DFT results

DFT-PBEsol gives Mo₂FeCoIr₄ in Pmmm (1 + 1 superlattice) a formation energy per atom of -0.20 eV per atom.
PET-MAD-S 1.6 (machine-learned potential) gives MoWAg₂CuAl₃ in P4mm (1 + 1 superlattice) a formation energy per atom of 0.18 eV per atom.
r²SCAN+rVV10+SOC gives ZrTl3Cd3 in R-3m (1 + 1 superlattice) (remark: doubtful: it includes the strain energy of another functional's geometry) a formation energy per atom of -0.03 eV per atom.
SevenNet-l3i5 (machine-learned potential) predicts that Nb₅Mn in Cmmm has a formation energy per atom of 0.06 eV per atom.
DFT-r2SCAN gives La₂NiPtGe₄ in Amm2 (1 + 1 superlattice) a formation energy per atom of -0.91 eV per atom.
DFT-r2SCAN gives RbAlBiH in R3m a formation energy per atom of -0.35 eV per atom.
DFT-PBEsol gives Hf₂Fe₂Ir₂AlGa in P-4m2 (2 + 2 superlattice) a formation energy per atom of -0.70 eV per atom.
DFT-r2SCAN gives Pt₁₀SnPb in Pmmm (1 + 1 superlattice) a formation energy per atom of -0.13 eV per atom.
DFT-r2SCAN gives Sc₄InGaS₂ in P-6m2 (1 + 1 superlattice) a formation energy per atom of -1.34 eV per atom.
PET-OMat-S (machine-learned potential) predicts that V₂FeRu in Pmmm (3 + 3 superlattice) has a formation energy per atom of -0.17 eV per atom.
DFT-r2SCAN gives SrAgBiSe₃ in P2₁/m a formation energy per atom of -0.98 eV per atom.
PET-OMat-S (machine-learned potential) predicts that LaVN₂ in P4/mmm has a formation energy per atom of -1.20 eV per atom.
r²SCAN+rVV10 predicts that Mn2FeIr2CoAlGa in Pmm2 (1 + 1 superlattice) (remark: doubtful: it includes the strain energy of another functional's geometry) has a formation energy per atom of -0.43 eV per atom.
DFT-HSE06 predicts that Sr₃CaAg₂Sb₂ in P-4m2 has a formation energy per atom of -0.74 eV per atom.
DFT-HSE06 predicts that InSnCu₂ in P-3m1 (4 + 4 superlattice) has a formation energy per atom of 0.00 eV per atom.
HSE06+D3(BJ) predicts that an atomically thin sheet of NiTe (remark: doubtful: it includes the strain energy of another functional's geometry) has a formation energy per atom of 0.04 eV per atom.
DFT-HSE06 gives Na₂Cu₂BrClI₂ in P3m1 (2 + 2 superlattice) a formation energy per atom of -1.08 eV per atom.
rev-vdW-DF2 gives In₂As₂TeSSe₄ in P3m1 (1 + 1 superlattice) a formation energy per atom of -0.27 eV per atom.
PET-MAD-S 1.6 (machine-learned potential) gives Sc2TaNbN4 in P3m1 (3 + 3 superlattice) a formation energy per atom of -1.81 eV per atom.
PET-MAD-S 1.6 (machine-learned potential) gives BaCaHg2Ge2 in P-3m1 (1 + 1 superlattice) a formation energy per atom of -0.57 eV per atom.
r²SCAN+SOC predicts that IrRh₂Ga₃ in P4/mmm (remark: doubtful: it includes the strain energy of another functional's geometry) has a formation energy per atom of -0.62 eV per atom.
mBEEF gives BaSrIr₂ in Pmc2₁ (remark: doubtful: it includes the strain energy of another functional's geometry) a formation energy per atom of -0.20 eV per atom.
DFT-PBEsol predicts that RbAlAsH in R3m has a formation energy per atom of -0.44 eV per atom.
DFT-r2SCAN gives CsPbP in R3m a formation energy per atom of -0.39 eV per atom.